DFT-r2SCAN predicts that MgGa (C2/m) has a minimum distance from Mg to its nearest neighbors of 2.878 Å and a distance from Mg to its farthest first-shell neighbor of 3.311 Å.
DFT-r2SCAN predicts that Zr4AgC2Bi (P-6m2) has an E_form of -0.66 eV per atom.
OFR2 predicts that V4Fe5Ge (P4/mmm) has a DOS near E_F (about ±0.2 eV) of 0.908 states/eV per atom, an electron spin polarization in an energy window around E_F of 72.19 % and a largest local spin magnetic moment μ_spin of 1.279 Bohr magnetons.
DFT-r2SCAN predicts that MnFe3B4 (Pmm2) has a DOS near E_F (about ±0.2 eV) of 0.425 states/eV per atom, an electron spin polarization in an energy window around E_F of -33.44 % and a largest local spin magnetic moment μ_spin of 2.505 Bohr magnetons.
SOGGA predicts that Sc2AgCu2 (I4/mmm) has a DOS near E_F (about ±0.2 eV) of 0.598 states/eV per atom.
PET-OMat-S (machine-learned potential) gives Ti8Mn3Ag (P4/mmm) an isotropic shear modulus μ (Hill approximation) of 36.43 GPa, a VRH Young's modulus of 99.72 GPa, a c11 of 239.5 GPa, a c12 of 74.80 GPa, a c13 of 87.08 GPa and a c33 of 172.2 GPa.
r²SCAN+SOC predicts that TaMo2B2 (P4/mbm) (under biaxial strain of +0.8% in the (001) plane) has a DOS near E_F (about ±0.2 eV) of 0.457 states/eV per atom, an energy relative to the unstrained structure of 2.907 meV per atom and an average in-plane stress (tensile positive) of 4.853 GPa.
OFR2 gives CaNi3Si2 (P6/mmm) (+2% biaxial strain in the (10-10) plane, other dimensions held) a DOS near E_F (about ±0.2 eV) of 0.640 states/eV per atom.